crystal & space group & functional & result \\
\hline
AuCrF6 & R-3 & r2SCAN+U & magnitude of the Au spin magnetic moment with spin-orbit coupling 0.94 μB; magnitude of the Cr spin magnetic moment with spin-orbit coupling 2.25 μB; total spin magnetization with SOC 1.07 μB per formula unit \\
orthorhombic Co$_2$Te$_3$O$_7$(SeO$_3$) & Pnma, orthorhombic & r2SCAN+U & magnitude of the Co spin magnetic moment with spin-orbit coupling 2.59 μB \\
rhombohedral MgTi$_3$Ir$_4$ & R-3m, rhombohedral & r²SCAN & magnitude of the Ti spin magnetic moment with spin-orbit coupling 0.14 μB; magnitude of the Ir spin magnetic moment with spin-orbit coupling 0.30 μB; total spin magnetization with SOC 1.64 μB per formula unit \\
orthorhombic LaAl$_2$AmO$_6$ & Imm2, orthorhombic & r²SCAN & magnitude of the Am spin magnetic moment with spin-orbit coupling 5.35 μB; total spin magnetization with SOC 5.85 μB per formula unit \\
monoclinic Ca$_2$BiCrO$_6$ & P2$_1$/m, monoclinic & r2SCAN+U & magnitude of the Cr spin magnetic moment with spin-orbit coupling 2.44 μB \\
monoclinic LiAm$_2$Br$_6$ & C2/m, monoclinic & r2SCAN+rVV10 & magnitude of the Am spin magnetic moment with spin-orbit coupling 6.00 μB; total spin magnetization with SOC 12.70 μB per formula unit \\
CoTa2S5 & Cmcm & r2SCAN+rVV10 & magnitude of the Co spin magnetic moment with spin-orbit coupling 1.37 μB \\
monoclinic LiNp$_2$F$_8$ & C2/m, monoclinic & r2SCAN+U & magnitude of the Np spin magnetic moment with spin-orbit coupling 2.93 μB \\
hexagonal Ba$_3$YIr$_2$O$_9$ & P6$_3$/mmc, hexagonal & r²SCAN & magnitude of the Ir spin magnetic moment with spin-orbit coupling 0.13 μB; total spin magnetization with SOC 0.71 μB per formula unit \\
cubic Bi$_4$Mn$_6$O$_{19}$ & I23, cubic & r2SCAN+U & magnitude of the Mn spin magnetic moment with spin-orbit coupling 2.57 μB; total spin magnetization with SOC 15.97 μB per formula unit \\
orthorhombic Ag$_3$WCl$_8$ & C222, orthorhombic & r2SCAN+U+rVV10 & magnitude of the W spin magnetic moment with spin-orbit coupling 0.62 μB; total spin magnetization with SOC 0.97 μB per formula unit \\
rhombohedral K$_4$SrPu$_3$O$_{12}$ & R-3, rhombohedral & r2SCAN+U & magnitude of the Pu spin magnetic moment with spin-orbit coupling 1.75 μB; total spin magnetization with SOC 5.62 μB per formula unit \\
tetragonal UScPt$_6$ & P4/mmm, tetragonal & r²SCAN & magnitude of the U spin magnetic moment with spin-orbit coupling 1.31 μB \\
Bi2AuPuO8 & P-1 & r2SCAN+U & magnitude of the Pu spin magnetic moment with spin-orbit coupling 0.94 μB; total spin magnetization with SOC 0.95 μB per formula unit \\
rhombohedral TlBiCo$_2$Cl$_8$ & R-3, rhombohedral & r2SCAN+U+rVV10 & magnitude of the Co spin magnetic moment with spin-orbit coupling 2.55 μB \\
TiTa3Nb & C2/m & r²SCAN & magnitude of the Ti spin magnetic moment with spin-orbit coupling 0.10 μB; total spin magnetization with SOC 0.12 μB per formula unit \\